Task: estimate the DFT (r2SCAN) result for CaYCd2 (Fm-3m).
Answer: density 5.522 g/cm³, mean distance to the nearest neighbour 3.257 Å, lattice constant a 7.522 Å and mean distance from the Cd site to its 8 nearest neighbours 3.257 Å

Q: What does r2SCAN+rVV10 give for Zn2MoWS8 (P2)?
A: The density is 4.512 g/cm³, the mean distance to the nearest neighbour is 2.274 Å, the lattice constant a is 5.574 Å, the lattice constant b is 7.720 Å, the lattice constant c is 5.735 Å and the β of the conventional cell is 95.84 °.

Q: What does DFT (r2SCAN) give for Zr2CO (Pmma)?
A: The density is 6.956 g/cm³, the mean distance to the nearest neighbour is 2.292 Å, the lattice constant a is 5.539 Å, the lattice constant b is 3.255 Å, the lattice constant c is 5.573 Å and the mean distance from the O site to its 6 nearest neighbours is 2.356 Å.

Task: estimate the DFT-PBEsol result for MgDyAlPb2 (P3m1).
Answer: density 7.700 g/cm³, mean distance to the nearest neighbour 2.914 Å, lattice constant a 4.606 Å, lattice constant c 7.373 Å and mean distance from the Dy site to its 6 nearest neighbours 3.161 Å

Q: What does DFT (r2SCAN) give for YAuSe2 (R-3m)?
A: The density is 6.072 g/cm³, the mean distance to the nearest neighbour is 2.517 Å, the lattice constant a is 4.252 Å, the lattice constant c is 23.25 Å and the mean distance from the Se site to its first shell of neighbours is 2.401 Å.

Q: What does DFT (r2SCAN) give for CaCdZn2Se4 (Pmm2)?
A: The density is 4.609 g/cm³, the mean distance to the nearest neighbour is 2.564 Å, the lattice constant a is 4.189 Å, the lattice constant b is 4.200 Å, the lattice constant c is 12.27 Å and the mean distance from the Ca site to its 4 nearest neighbours is 2.798 Å.

Task: estimate the DFT (r2SCAN) result for Cu3Al5 (P-6m2).
Answer: density 4.837 g/cm³, mean distance to the nearest neighbour 2.600 Å, lattice constant a 2.759 Å, lattice constant c 16.95 Å and mean distance from the Cu site to its 12 nearest neighbours 2.670 Å

Q: What does r2SCAN+rVV10 give for ZrMoTiTe6 (R3)?
A: The density is 6.515 g/cm³, the mean distance to the nearest neighbour is 2.790 Å, the lattice constant a is 6.606 Å, the lattice constant c is 20.25 Å, the mean distance from Mo to its 6 nearest neighbours is 2.798 Å and the mean distance from Zr to its 6 nearest neighbours is 2.869 Å.

Q: What does DFT (r2SCAN) give for HgZn3S2Se2 (Amm2)?
A: The density is 5.674 g/cm³, the mean distance to the nearest neighbour is 2.407 Å, the lattice constant a is 3.974 Å, the lattice constant b is 8.036 Å, the lattice constant c is 11.34 Å and the mean distance from the Hg site to its 4 nearest neighbours is 2.573 Å.

Q: What does DFT (r2SCAN) give for LaLu2Ga2 (I4/mmm)?
A: The density is 8.013 g/cm³, the mean distance to the nearest neighbour is 2.867 Å, the lattice constant a is 4.560 Å, the lattice constant c is 12.52 Å and the mean distance from the Lu site to its 8 nearest neighbours is 3.094 Å.

Q: What does DFT (r2SCAN) give for Sr2PbS3 (P-3m1)?
A: The density is 4.839 g/cm³, the mean distance to the nearest neighbour is 3.008 Å, the lattice constant a is 4.261 Å, the lattice constant c is 10.45 Å and the mean distance from the Sr site to its 6 nearest neighbours is 3.010 Å.

Q: What does DFT (r2SCAN) give for MgCdSi2S6 (R3)?
A: The density is 3.469 g/cm³, the mean distance to the nearest neighbour is 2.354 Å, the lattice constant a is 6.070 Å, the lattice constant c is 17.34 Å, the mean distance from Mg to its 6 nearest neighbours is 2.616 Å and the mean distance from Cd to its 6 nearest neighbours is 2.715 Å.